rhombohedral Am3BiO14Sn4 in R-3m
functional: DFT-r2SCAN
effective density of valence states at 300 K: 2.4e+20 per cm³
distance to the next valence band of its spin: 0.00 eV
distance to the valence top of the other spin: 2.27 eV

monoclinic Na2NiO6Pu in P2_1/c
functional: r2SCAN+U
effective density of valence states at 300 K: 4.1e+19 per cm³
distance to the next valence band of its spin: 0.00 eV
distance to the valence top of the other spin: 0.39 eV

double perovskite MnNiO6Tb2
functional: r2SCAN+U
effective density of valence states at 300 K: 5.9e+19 per cm³
distance to the next valence band of its spin: 0.00 eV
distance to the valence top of the other spin: 0.42 eV

rhombohedral F6NaRb2V in R-3m
functional: r2SCAN+U
effective density of valence states at 300 K: 1.8e+21 per cm³
distance to the next valence band of its spin: 0.00 eV

glaserite-type K3O8V2Yb
functional: DFT-r2SCAN
effective density of valence states at 300 K: 1.4e+21 per cm³
distance to the next valence band of its spin: 0.00 eV
distance to the valence top of the other spin: 0.38 eV

tetragonal C8H24FeN2Se10Sn4 in I-4
functional: r2SCAN+rVV10
effective density of valence states at 300 K: 1.2e+20 per cm³
distance to the next valence band of its spin: 1.43 eV
distance to the valence top of the other spin: 0.64 eV

monoclinic Ca5Cl12Mn in C2/m
functional: r2SCAN+U+rVV10
effective density of valence states at 300 K: 2.2e+21 per cm³
distance to the next valence band of its spin: 0.00 eV
distance to the valence top of the other spin: 0.59 eV

triclinic Cl8Fe7O18Sb10 in P-1
functional: r2SCAN+U+rVV10
effective density of valence states at 300 K: 7.3e+20 per cm³
distance to the next valence band of its spin: 0.05 eV
distance to the valence top of the other spin: 0.31 eV

orthorhombic ClO4PU in Cmcm
functional: r2SCAN+U
effective density of valence states at 300 K: 4.7e+20 per cm³
distance to the next valence band of its spin: 0.02 eV
distance to the valence top of the other spin: 1.00 eV

triclinic Br2CeSe2 in P-1
functional: r2SCAN+rVV10
effective density of valence states at 300 K: 5.2e+20 per cm³
distance to the next valence band: 0.37 eV

AlCr2VS6 in R3
functional: DFT-r2SCAN
effective density of valence states at 300 K: 3.7e+20 per cm³
distance to the next valence band of its spin: 0.04 eV
distance to the valence top of the other spin: 0.31 eV

C22H18CuN10O14S4 in P-1
functional: r2SCAN+rVV10
effective density of valence states at 300 K: 8e+20 per cm³
distance to the next valence band of its spin: 0.08 eV
distance to the valence top of the other spin: 0.00 eV

rhombohedral La6CmO12 in R-3
functional: DFT-r2SCAN
effective density of valence states at 300 K: 1.3e+21 per cm³
distance to the next valence band of its spin: 0.00 eV
distance to the valence top of the other spin: 0.03 eV

AgPdF6 in P-1
functional: DFT-r2SCAN
effective density of valence states at 300 K: 3.7e+20 per cm³
distance to the next valence band of its spin: 0.02 eV
distance to the valence top of the other spin: 0.16 eV

rhombohedral Ba2GaO6W in R-3m
functional: r2SCAN+U
effective density of valence states at 300 K: 5.3e+20 per cm³
distance to the next valence band of its spin: 0.19 eV
distance to the valence top of the other spin: 2.43 eV

SrLa2Br8 in C2/m
functional: r2SCAN+rVV10
effective density of valence states at 300 K: 6e+19 per cm³
distance to the next valence band: 0.12 eV

rhombohedral GdI2 in R3m
functional: r2SCAN+rVV10
effective density of valence states at 300 K: 5.8e+18 per cm³
distance to the next valence band of its spin: 2.83 eV
distance to the valence top of the other spin: 2.95 eV

triclinic CuLaPuS4 in P-1
functional: DFT-r2SCAN
effective density of valence states at 300 K: 2.7e+20 per cm³
distance to the next valence band of its spin: 0.02 eV
distance to the valence top of the other spin: 0.35 eV

CaMg30MnO32 in P4/mmm
functional: r2SCAN+U
effective density of valence states at 300 K: 5.6e+20 per cm³
distance to the next valence band of its spin: 0.08 eV
distance to the valence top of the other spin: 1.91 eV

monoclinic Ag2K2S4U in C2/m
functional: DFT-r2SCAN
effective density of valence states at 300 K: 1.1e+20 per cm³
distance to the next valence band of its spin: 0.37 eV
distance to the valence top of the other spin: 0.80 eV

cubic Mg31NiO32 in Pm-3m
functional: r2SCAN+U
effective density of valence states at 300 K: 3.8e+20 per cm³
distance to the next valence band of its spin: 0.00 eV
distance to the valence top of the other spin: 0.36 eV

tetragonal CrMg30NiO32 in P4/mmm
functional: r2SCAN+U
effective density of valence states at 300 K: 5.4e+20 per cm³
distance to the next valence band of its spin: 1.75 eV

Fr2KEuBr6 in Fm-3m
functional: r2SCAN+rVV10
effective density of valence states at 300 K: 1.1e+20 per cm³
distance to the next valence band of its spin: 0.00 eV
distance to the valence top of the other spin: 0.11 eV

triclinic Cl6CsHPu in P1
functional: r2SCAN+rVV10
effective density of valence states at 300 K: 4.1e+20 per cm³
distance to the next valence band of its spin: 0.05 eV
distance to the valence top of the other spin: 0.61 eV